Crystal & Space group & Case & Method & Result \\
\hline
TaWS4 & P-6m2 & -0.5% (0001) biaxial strain & PBE+D3(BJ) & a-axis lattice constant 3.212 Å; unit-cell edge length c 12.05 Å; ρ 7.604 g cm⁻³; average nearest-neighbour interatomic distance 2.433 Å; shortest bond length from Ta to its first coordination sphere 2.447 Å; maximum first-shell Ta–neighbour separation r_max 2.447 Å \\
Ba2Cd2BiAsF2 & P4mm & -0.5% biaxial strain in the (001) plane & DFT (PBE) & a-axis lattice constant 4.553 Å; unit-cell edge length c 9.918 Å; ρ 6.634 g cm⁻³; average nearest-neighbour interatomic distance 2.783 Å; shortest bond length from Bi to its first coordination sphere 3.001 Å; maximum first-shell Bi–neighbour separation r_max 3.001 Å \\
SnGe5N8 & R-3m & -1% uniaxial strain along [1-100] & DFT (PBE) & a-axis lattice constant 5.927 Å; unit-cell edge length c 14.77 Å; ρ 6.540 g cm⁻³; average nearest-neighbour interatomic distance 1.959 Å; shortest bond length from Ge to its first coordination sphere 1.901 Å; maximum first-shell Ge–neighbour separation r_max 2.056 Å \\
CdZnO2 & Cm & +1.5% (001) biaxial strain & DFT (PBE) & a-axis lattice constant 12.83 Å; b 3.496 Å; unit-cell edge length c 8.156 Å; ρ 5.902 g cm⁻³; average nearest-neighbour interatomic distance 2.079 Å; shortest bond length from O to its first coordination sphere 2.008 Å \\
Zr3TiZn8 & R3m & uniaxial strain ε = +2.25% along [0001] & r2SCAN meta-GGA & a-axis lattice constant 5.117 Å; unit-cell edge length c 25.80 Å; ρ 7.192 g cm⁻³; average nearest-neighbour interatomic distance 2.711 Å; shortest bond length from Zr to its first coordination sphere 2.994 Å; maximum first-shell Zr–neighbour separation r_max 3.263 Å \\
BaCaTi2O6 & P4/mmm & +1.5% (001) biaxial strain & DFT (PBEsol) & a-axis lattice constant 3.977 Å; unit-cell edge length c 7.748 Å; ρ 5.003 g cm⁻³; average nearest-neighbour interatomic distance 2.110 Å; shortest bond length from Ca to its first coordination sphere 2.702 Å; maximum first-shell Ca–neighbour separation r_max 2.812 Å \\
CuCd4As3 & P-6m2 & at 1 GPa & DFT (PBEsol) & a-axis lattice constant 4.713 Å; unit-cell edge length c 8.725 Å; ρ 7.301 g cm⁻³; average nearest-neighbour interatomic distance 2.725 Å \\
YSc2InN4 & I-4m2 & - & DFT (PBEsol) & a-axis lattice constant 4.628 Å; unit-cell edge length c 9.241 Å; ρ 5.867 g cm⁻³; average nearest-neighbour interatomic distance 2.241 Å \\